Calculated properties

La2NiCuGe2 [P-6m2], (11-20) surface, 6.2 Å film; HSE; theoretical energy band gap: 0.0 eV
Cs4CrTe4 [I-42m]; HSE; theoretical energy band gap: 1.1 eV
Ba3Sc2Bi4 [C2/m]; GGA-PBEsol; theoretical energy band gap: 0.2 eV
Mn3Ga4 (10-11) [R-3m], 7.1-Å-thick slab; HISS; theoretical energy band gap: 0.0 eV
NbMoAl6 (010) [C2/m], 7.7-Å-thick slab; GGA-PBEsol; theoretical energy band gap: 0.0 eV
MoPd3 [I4/mmm]; vdW-DF3-opt2; theoretical energy band gap: 0.0 eV
MoRh3Al2 [P4/mmm], (110) surface, 8.1 Å film; r²SCAN; theoretical energy band gap: 0.0 eV
ScAlGe [C2/m], (100) surface, 16.4 Å film; HSE; theoretical energy band gap: 0.0 eV
Ga3B2P3Sb2 [R3m], (11-20) surface, 5.6 Å film; r2SCAN+SOC; theoretical energy band gap: 0.3 eV
InPd4Bi3 [Imm2]; vdW-DF-cx; theoretical energy band gap: 0.0 eV
ScNiAl2 [Cmcm], (001) surface, 6.6 Å film; HSE; theoretical energy band gap: 0.0 eV
Sc2PAs [P63/mmc], (11-20) surface, 3.8 Å film; HSE; theoretical energy band gap: 1.8 eV
ScAu2AgGa2 (11-20) [P-3m1], 6.7-Å-thick slab; r²SCAN; theoretical energy band gap: 0.0 eV
La4InTe3 (100) [I4/mmm], 16.0-Å-thick slab; HSE12; theoretical energy band gap: 0.0 eV
Cs2PtF6 [P-3m1]; HSE; theoretical energy band gap: 5.0 eV
HfAuAg, (110) film, about 8 Å thick, with Hg for the outermost Ag; HISS; theoretical energy band gap: 0.0 eV
TaCoGe [P-43m]; PBEsol+DMFT; theoretical energy band gap: 0.0 eV
MoRu3Al2 (110) [P4/mmm], 8.4-Å-thick slab; HSE; theoretical energy band gap: 0.0 eV
RuPtNi3Al5 [P4mm]; HSE; theoretical energy band gap: 0.0 eV
MnCoGe (10-10) [P6_3/mmc], 10.4-Å-thick slab; GGA-PBEsol; theoretical energy band gap: 0.0 eV
Ga2SSeTe [Cm]; HISS; theoretical energy band gap: 1.9 eV
Sr4Zn4Bi3AsF4 [I4mm]; HISS; theoretical energy band gap: 0.9 eV
Ag3Cu7 (101) [P4/mmm], 8.4-Å-thick slab; HSE; theoretical energy band gap: 0.0 eV
MgIn2Se4 [I-42m]; HSE; theoretical energy band gap: 2.0 eV
La2AgCu [Pmn21], (100) surface, 9.4 Å film; HSE; theoretical energy band gap: 0.0 eV
GdYSc2O6 [Pmn2_1]; HISS; theoretical energy band gap: 7.2 eV
Ca2Pd2Au3 (110) [C2/m], 12.0-Å-thick slab; HSE; theoretical energy band gap: 0.0 eV
Ta2Te3 [C2/m], free-standing 2D crystal, 2L; HSE06+D3(BJ); theoretical energy band gap: 0.0 eV
Ti2N2Se [C2/m]; HSE; theoretical energy band gap: 0.0 eV
Cs2S [Pnma]; HSE03; theoretical energy band gap: 2.9 eV
Mg2Hf2Pt3 [R-3m], (10-11) surface, 3.9 Å film; GGA-PBEsol; theoretical energy band gap: 0.0 eV
HfZrTi2S4Se4 [C2/m]; HSEsol; theoretical energy band gap: 0.4 eV